Computed values

| Crystal | Case | Theory | Nearest-neighbour F–Ti distance, charge state 0 [angstrom] | F off-site displacement, q = 0 [angstrom] |
|---|---|---|---|---|
| tetragonal PTO | fluorine-on-oxygen substitution (F_O), on the 1b site with 1 Ti neighbours at a mean 1.76 Å | r2SCAN | 2.02 | 0.07 |